Simulation summary

Crystal	Space group	System	Method	Remark	Result
amorphous phase of In2O3	-	reaction In-O + H2 → In-H + H-O of one molecule with one In-O bond, one typical site with d(In–O) = 2.11 Å, CN(attacked In) = 5 O, CN(leaving O) = 4 In, ∠In–O–In = 99°, 117° and 126° to this bond	PBE0-D3(BJ) on r²SCAN+rVV10 geometries	a learned potential made the glass	calculated gap of the cell at Γ (before the molecule comes) 2.84 eV; calculated gap of the cell at Γ (with the molecule beside it, before it reacts) 2.94 eV
unmodified cobalt (0001)	-	ordered monolayer of the thiol C12H26S (R-SH → RS* + ½ H2, R = dodecyl)	rev-vdW-DF2	this kind of calculation missed its lab check	packing density with the lowest energy per molecule (out of 3.81, 4.76 and 5.44) 5.44 molecules/nm²
V_O carrying 2 extra F atoms near the Si4O5N2/Si(001) heterointerface	-	0.6 Å from interface 2 on the Si side	HSE06	one site in one model	net spin moment (charge state +2) 0.00 μB
Rh(CH2CHCH2)(CO)2/RhSi(011) (MnP-type, b < a < c setting, Si-terminated) with 7.6 I/nm² preadsorbed	-	A = 1.58 nm²	rev-vdW-DF2	an adsorbed state may be short-lived	net Bader charge on the adsorbate 0.01 e; work function change on adsorption -0.19 eV; highest harmonic wavenumber of the adsorbate 3126 cm-1
layered hexagonal (held flat) BeO with Mg on 4.17% of the cation sites	-	stress-free, one quasi-random Be46Mg2O48 cell	LDA	not checked against measurements	lattice constant a 2.717 Å; lattice constant c 4.683 Å
gas-phase dissociation BPhCl2⁻ → BCl2 + Ph⁻	-	-	ωB97M-V//ωB97X-D3(BJ)	not checked against measurements	dissociation energy at 0 K 4.77 eV
GaAl3P4	P-43m	Fe on Ga's site, an ordered alloy	r²SCAN with HSE06 band edges	this method missed its lab check	highest stable charge 0.00 e; lowest stable charge -1 e
bare (110) surface of RuO2	-	ordered monolayer of the amine C6H7N (R-NH2 → RNH2*, R = phenyl), Γ = 3.4 molecules nm⁻², 2/cell	r²SCAN+rVV10 on rev-vdW-DF2 geometries	this kind of calculation missed its lab check; r2SCAN+rVV10's magnetism here may be an artefact; such changes were mostly too negative; without spin, though the layer may be magnetic	change in work function on coating -1.71 eV
elementary step CoCl2* → CoCl* + Cl* on CoSi(100) (Co/Si termination) precovered with 8.5 Cl nm⁻²	-	A = 1.17 nm²	harmonic transition-state theory on rev-vdW-DF2	this method missed its lab check on clean surfaces' barriers; the surface itself rearranges; the layer rearranges into a higher form than its reference, and a lower one may exist; an adsorbed state may be short-lived; the barrier may be too high, as the path starts above the reactants' lowest state; the products may have a lower form, or attract; only an estimate, as no saddle converged	log10 of the backward rate constant in s⁻¹ (300 °C, per site at unit coverages) 7.9
amorphous mixed oxide of indium, gallium and zinc in the atomic proportions 3:2:1	-	Ga atom (bonded to 4 O; 2.73 Å from the defect) at interstitial H (charge +1; as a hydroxyl; nearest metals Ga at 2.4 Å, In at 2.6 Å, Ga at 2.7 Å, Ga at 2.7 Å and In at 3.2 Å)	r²SCAN	not checked against measurements; a learned potential made the glass; without the cell's charged background, about 0.2 eV higher per unit of positive charge; with the core hole its sign may differ	initial-state Ga 1s binding-energy shift (relative to its element's mean in the defect-free film) 0.28 eV; initial-state Ga 1s binding-energy shift (relative to the same atom without the defect) 0.16 eV
the reaction Sc(Me-amd)3(g) + SiH4(g) → ScSi(s) + 3 C2H4(g) + 6 HCN(g) + 13/2 H2(g)	-	Me-amd: N,N'-dimethylacetamidinate	RPBE//rev-vdW-DF2	this method missed its lab check, putting depositions too far uphill	electronic reaction energy 11.93 eV; reaction free energy with each gas at 1 bar (200 °C) 1.14 eV; reaction free energy with each gas at 1 bar (300 °C) -0.75 eV; reaction free energy with each gas at 1 bar (400 °C) -2.65 eV
amorphous indium gallium oxide with an atomic In:Ga ratio of 1:1	-	O atom (neighbours In at 2.15 Å (which has 5 O), In at 2.15 Å (6 O), In at 2.15 Å (5 O)), defect-free quenched configuration #6, spectral broadening 1 eV, measured ZnO peak used as the energy calibration standard	LAK with a full core hole on r²SCAN geometries	such values missed their lab check; a learned potential made the glass	onset of the O K-edge absorption (where the cross-section reaches 0.25 Mb) 531.62 eV; centroid of the O K-edge absorption (over 528 to 548 eV) 537.81 eV; peak energy of the O K-edge absorption (1st of 3 peaks) 533.3 eV; peak energy of the O K-edge absorption (2nd of 3 peaks) 536.2 eV; peak energy of the O K-edge absorption (3rd of 3 peaks) 538.3 eV
uncovered GaN(10-10)	-	band of the symmetric C-H stretch of CH3 bonded to Si (the higher in wavenumber of 2 such; 2 modes per cell) at the reacting site after the step SiMe3(NMe2) → SiMe3* + NMe2*, simulation cell of 1.0 nm²	PBEsol	not checked against measurements; the product may have lower forms	infrared intensity (per cell, field normal to the surface) 16 km/mol
bare β-Ga2O3 (010) surface	-	surface Ga atom (bonded to 3 O, and to Cl of the adsorbate; level with the adsorbate-free surface's top heavy atom; one of 2 alike) beside intact adsorbed HfCl4, surface coverage 0.73 nm⁻²	PBEsol ΔSCF on r²SCAN+rVV10 geometries	its lab check passed, but had no case like this; the surface is metastable, as it has a lower form; at best metastable, as a reacted form is lower; a bond of the surface opens	core-level Ga 2p3/2 binding-energy shift (relative to the substrate's own line) 0.71 eV
Rh(Me-amd)(CO) + HF → RhH(Me-amd)F(CO) (oxidative addition, gas phase)	-	Me-amd: N,N'-dimethylacetamidinate	transition-state theory with Eckart tunneling on PW6B95-D3(BJ)//ωB97X-D3(BJ)	the same calculation in ωB97M-V missed its lab check on rates; may be far slower at low pressure	log10 of the rate constant in cm³ molecule⁻¹ s⁻¹ (100 °C, high-pressure limit) -15.5; log10 of the rate constant in cm³ molecule⁻¹ s⁻¹ (200 °C, high-pressure limit) -15.1; log10 of the rate constant in cm³ molecule⁻¹ s⁻¹ (300 °C, high-pressure limit) -14.7; log10 of the rate constant in cm³ molecule⁻¹ s⁻¹ (400 °C, high-pressure limit) -14.5
CH4 adsorbed on Al-terminated Al3Ta(110) precovered with 17.9 Ta per nm²	-	A = 1.4 nm²	rev-vdW-DF2	-	net Bader charge on the adsorbate -0.05 e; work function change on adsorption -0.27 eV; highest harmonic wavenumber of the adsorbate 3078 cm-1
4H-carborundum	-	Ti_Si-S_C, 4H polytype, charge 0, spin 1, on the quasi-cubic site of C and the quasi-cubic site of Si, about C3v symmetry, nucleus: Si with 3 C at 1.84 to 1.86 Å and 1 S at 2.16 Å, 3.73 Å from the atom with the most spin, mean of 3 alike	HSE06	the isotropic part lacks core polarization	isotropic ²⁹Si hyperfine coupling a -23.8 MHz; axial ²⁹Si hyperfine coupling b (A∥ = a + 2b) -1.71 MHz
clean Mo(110) + 10.7 H/nm²	-	recoil ejection of H from the surface, T = 0 K, cell area A = 0.84 nm², E_recoil = 3.305 eV, outward and ⊥ surface, outermost H bound to 3 substrate Mo atoms, single trajectory	r²SCAN molecular dynamics	-	rise of the H (at 2.2 fs) 0.54 Å; rise of the H (at 4.75 fs) 1.07 Å; rise of the H (at 7.53 fs) 1.50 Å; rise of the H (at 12.43 fs) 2.01 Å; rise of the H (at 19.59 fs) 2.51 Å
single Ru adatom at an A step (with a square microfacet), with Ni in every third site of its edge, of Ru(0001)	-	-	transition-state theory on r²SCAN+rVV10 with PBEsol's prefactor	this method missed its lab check on barriers; the program warned about an electronic state; functionals disagree on its spin; the slab's magnetism may be an artefact; the added element's arrangement is assumed	rate per path of descending the step by a hop (25 °C) 0.0035 s⁻¹; rate per path of descending the step by a hop (100 °C) 3.5 s⁻¹; rate per path of descending the step by a hop (250 °C) 9300 s⁻¹; rate per path of descending the step by a hop (400 °C) 730000 s⁻¹
bilayer of α-In2Se3-type In2S3 (fourfold side up) on α-In2Se3-type In2S3 (fourfold side down) in AbBcA AcBbA stacking	-	with -2% biaxial strain applied, stacking notation starts at the bottom, capitals mark anions	LDA	not checked against measurements; a layer's own planes slip at some shifts, so it may keep its form only by symmetry	energy relative to AbBcA BaCcB stacking 74.83 meV per unit cell; interlayer spacing between the facing atomic planes 3.623 Å
amorphous indium zinc oxide with an atomic In:Zn ratio of 1:2	-	Zn atom (with a share of the trapped electrons; neighbours O at 1.94, 1.97 and 2.07 Å; nearest metal Zn at 2.51 Å; 1.54 Å from the defect) at an O vacancy (charge 0; the missing O was bonded to 2 In and 2 Zn; nearest metals Zn at 1.5 Å, Zn at 1.6 Å, In at 2.3 Å, In at 2.6 Å and Zn at 2.9 Å)	r²SCAN	not checked against measurements; a learned potential made the glass; with the core hole its sign may differ	initial-state Zn 1s binding-energy shift (relative to its element's mean in the defect-free film) 1.04 eV; initial-state Zn 1s binding-energy shift (relative to the same atom without the defect) 0.76 eV
Rh2Si	Pnma	V_Rh-C_i, V_Rh on 4c, nearest neighbor of the site Si at 2.47 Å	r²SCAN	not checked against measurements	formation energy relative to that of C's most stable site (extreme Rh-rich limit, where a native defect costs no energy) 2.99 eV; formation energy relative to that of C's most stable site (extreme Si-rich limit, where a native defect costs no energy) 0.00 eV; formation energy relative to that of C's most stable site (chemical potentials midway between their two extremes) 0.89 eV
wurtzite aluminium nitride	-	O_N, charge -1, Cs symmetry, atom: the defect's O, with 3 Al as neighbours	RPBE at r²SCAN's lattice	-	single-atom (Einstein) wavenumber (stiffest axis, with all other atoms held) 684 cm-1
amorphous indium zinc oxide with an atomic In:Zn ratio of 1:5	-	O atom (bonded to 1 In and 3 Zn; 3.83 Å from the defect) at an O vacancy (charge 0; the missing O was bonded to 2 In and 2 Zn; nearest metals In at 1.5 Å, Zn at 2.0 Å, In at 2.5 Å, Zn at 2.5 Å and Zn at 3.3 Å)	HSE06 on r²SCAN geometries	such values missed their lab check; a learned potential made the glass; includes a lasting rearrangement of the glass	quadrupole coupling C_Q of ¹⁷O -1.37 MHz
low-k organosilicate glass (SiCOH) with a 1:3 CH3:Si ratio (Si30C10O55H30 supercell)	-	reaction Si-O + H2S → Si-SH + H-O of one molecule with one Si-O bond, one bond chosen as representative, 1.62 Å long, coordination 4 O at the attacked Si and 2 Si at the leaving O, angle at that O 137°	r²SCAN+rVV10	the glass is a bond-switching model	zero-point correction to the energy of the molecule beside the bond before it reacts (relative to the free gas and the empty glass) 0.07 eV
amorphous indium gallium oxide with an atomic In:Ga ratio of 1:2	-	O atom (bonded to 2 In and 1 Ga; 2.46 Å from the defect) at interstitial H (charge -1; as H on metal; nearest metals In at 1.8 Å, Ga at 1.9 Å, Ga at 2.6 Å, In at 2.7 Å and Ga at 3.2 Å)	r²SCAN	such values missed their lab check; a learned potential made the glass; usually not the lowest form at this charge	quadrupole coupling C_Q of ¹⁷O 4.37 MHz; field-gradient asymmetry η 0.40
gaseous SbBr	-	name: antimony monobromide	G0W0@ωB97X-D3(BJ)//ωB97X-D3(BJ)	not checked against measurements	binding energy of occupied level 1 (counted from the highest, with levels of like energy grouped) 8.6 eV; binding energy of occupied level 2 (counted from the highest, with levels of like energy grouped) 10.9 eV; binding energy of occupied level 3 (counted from the highest, with levels of like energy grouped) 11.4 eV; binding energy of occupied level 4 (counted from the highest, with levels of like energy grouped) 11.9 eV; binding energy of occupied level 5 (counted from the highest, with levels of like energy grouped) 16.0 eV; binding energy of occupied level 6 (counted from the highest, with levels of like energy grouped) 17.6 eV
amorphous mixed oxide of indium, gallium and zinc in the atomic proportions 1:3:2	-	14 O atoms (those within 4 Å of the defect) at an O vacancy holding one H (charge -1; as H on metal; the missing O was bonded to 2 Ga and 2 Zn; nearest metals Ga at 1.8 Å, Zn at 2.2 Å, Ga at 2.4 Å, Zn at 3.3 Å and Ga at 3.6 Å)	r²SCAN	not checked against measurements; a learned potential made the glass; metals trap two of the electrons, and in HSE06 such forms are almost never as stable as charge +1; without the cell's charged background, about 0.2 eV higher per unit of positive charge	mean initial-state O 1s binding-energy shift (relative to the same atoms without the defect) -0.03 eV
hydroxylated anatase TiO2(001) surface with a terminal OH density of 4.7 nm⁻²	-	reaction O-H* + Ta(NMe2)5 → O-Ta(NMe2)4* + HNMe2 (first ligand exchange), surface supercell of 1.28 nm²	rev-vdW-DF2//r²SCAN+rVV10	not checked against measurements; charge probably enters the slab's conduction band, so it's sensitive to the k-mesh and method	adsorption energy before reaction (negative if bound) -0.70 eV
β-Si3N4(0001) with 6.0 NH2 and 6.0 NH per nm²	-	reaction N-Ta(NH2)2(NMe2)2* + NH3 → N-Ta(NH2)3(NMe2)* + HNMe2 (co-reactant's ligand exchange; following N-H* + Ta(NMe2)5 → N-Ta(NMe2)4* + HNMe2 and then N-Ta(NMe2)4* + NH3 → N-Ta(NH2)(NMe2)3* + HNMe2 and then N-Ta(NH2)(NMe2)3* + NH3 → N-Ta(NH2)2(NMe2)2* + HNMe2; the grafted Ta is bonded to one NH of the surface), 1.50 nm² cell	r²SCAN+rVV10	-	highest occupied level of the slab (before the step, relative to vacuum) -4.37 eV; lowest unoccupied level of the slab (before the step, relative to vacuum) -1.06 eV; change in the cell's outward dipole (at the transition state, from the surface before the step) 0.06 e Å
amorphous phase of La2Si2O7	-	reaction Si-O + HF → Si-F + H-O of one molecule with one Si-O bond, one bond chosen as representative, 1.66 Å long, coordination 4 O at the attacked Si and 2 Si at the leaving O, angle at that O 118°	PBE0-D3(BJ) on r²SCAN+rVV10 geometries	a learned potential made the glass	calculated gap of the cell at Γ (before the molecule comes) 6.96 eV; calculated gap of the cell at Γ (with the molecule beside it, before it reacts) 6.86 eV
reaction of Co(CH2CHCH2)(CO)3 with HI to form CoI(CO)3 and CH3CHCH2 in the gas phase	-	-	ωB97X-D3(BJ)	-	reaction entropy at 298 K and 1 bar 69.3 J/(mol K); zero-point contribution to the reaction enthalpy 2.5 kJ/mol